Nb2C (niobium subcarbide) in #164; phonons alone in r2SCAN, at 300 K; electron MFP at room temperature (r²SCAN, incl. SOC correction if any): 13.0 nm; ρph(300 K) from r2SCAN with any SOC correction: 23.26 μΩ·cm
zirconium molybdenum germanide (ZrMoGe) in #62; phonons alone in r2SCAN, at 300 K; electron MFP at room temperature (r²SCAN, incl. SOC correction if any): 6.2 nm; ρph(300 K) from r2SCAN with any SOC correction: 39.59 μΩ·cm
NaCl-type protactinium monocarbide; the Boltzmann equation for a metal (on r2SCAN's electron-phonon coupling, with PBEsol's spin-orbit correction); electron MFP at room temperature (r²SCAN, incl. SOC correction if any): 4.1 nm; phonon-limited electrical resistivity at room temperature: 22.70 μΩ·cm; ρ(300 K) for 8 nm × 8 nm wire (r2SCAN, SOC-corrected where applicable): 30.7 μΩ·cm; electron transport relaxation time τtr at room temperature (Drude model, r2SCAN, incl. any SOC correction): 7.3 fs; resistivity along the most resistive direction divided by that along the least resistive (r²SCAN, any spin-orbit correction included): 1.00; minimum over directions of the phonon-limited resistivity ρ at room temperature (r2SCAN, with SOC correction if any): 22.70 μΩ·cm
Y-Zr-Ni compound YZrNi2 in #11; phonons alone in r2SCAN, at 300 K; electron MFP at room temperature (r²SCAN, incl. SOC correction if any): 4.0 nm; ρph(300 K) from r2SCAN with any SOC correction: 46.03 μΩ·cm